Hg2AuCu (P4/mmm, no. 123) by r2SCAN+SOC (remark: doubtful: the cell and its end members may not have kept one structure) => mixing energy relative to Au3Cu and Hg3Cu in the Pm-3m structure -6.128 meV per atom
HgAu5Cu2 (I4/mmm, no. 139) by MACE-MPA-0 (machine-learned potential) (remark: doubtful: the cell and its end members may not have kept one structure) => mixing energy relative to Au3Cu and Hg3Cu in the Pm-3m structure -0.155 meV per atom